DFT results

At the PBEsol level, IrNi4Ag3 [P3m1, #156] shows a volume per atom of 13.4 Å³ per atom.